{"compound": "bixbyite In2O3", "system": "pair made of W at the In position and C at the O position (W_In–C_O)", "method": "PBE0", "remark": "the host may rearrange around C_O–W_In(+8); C_O–W_In(+8) may not be converged; C_O(+5) may not be converged; a level of C_O–W_In may be missing", "binding energy of the complex for C_O[5+] + W_In[3+] ⇌ (C_O-W_In)[8+] (positive = bound) [eV]": -4.80}
{"compound": "HfO2", "space_group": "Pca21", "system": "Sc on Hf's site next to Zr on Hf's site", "method": "HSE", "remark": "the host may rearrange around Sc_Hf(+1)", "binding energy of the complex for Sc_Hf[+] + Zr_Hf[0] ⇌ (Sc_Hf-Zr_Hf)[+] (positive = bound) [eV]": -0.04}
{"compound": "CaGeO3 wollastonite", "space_group": "No. 2", "system": "Sb at the Ge position (Sb_Ge), Wyckoff site 2i, x = 0.23, y = 0.11, z = 0.32", "method": "HSE", "zero-phonon energy for hole capture at a centre of charge 0 [eV]": 3.26, "lattice relaxation energy for hole capture by the 0 charge state [eV]": 1.87, "⟨ħω⟩ (h⁺ capture, initial q = 0) [meV]": 52, "Huang–Rhys factor S (lower bound, hole capture, q = 0)": 36.1, "ΔE_b (classical, nonradiative hole capture, q = 0) [eV]": 0.26, "emission peak energy for radiative hole capture in charge state 0 [eV]": 1.40}
{"compound": "bismuth sulfide BiS2", "space_group": "No. 12", "system": "As at the S position (As_S), Wyckoff site 4i, x = 0.42, y = 0, z = 0.47", "method": "r2SCAN+rVV10 with HSE06 band edges", "no-phonon line energy for electron trapping by the defect in charge state 0 [eV]": 1.33, "reorganization energy for electron capture by the q = 0 defect [eV]": 0.40, "average phonon energy ⟨ħω⟩ for electron trapping at a defect of charge 0 [meV]": 21, "lower bound on the HR factor for electron capture at charge 0": 19.4, "classical nonradiative multiphonon (NMP) barrier for electron capture in charge state 0 [eV]": 0.53, "emission maximum assuming radiative electron capture by a center of charge 0 [eV]": 0.92}